DFT results

Task: estimate the r2SCAN result for the P_As defect (next to 2 Al and 2 B) in Al1 As2 B1 (P-4m2) (substitution level 1/16).
Answer: substitutional energy -0.35 eV

Q: What does rVV10 give for the I_Se defect (next to 3 Hf) in Hf2 S4 Se2 Zr1 (P3m1) (substitution level 1/8)?
A: The substitutional energy is 0.28 eV.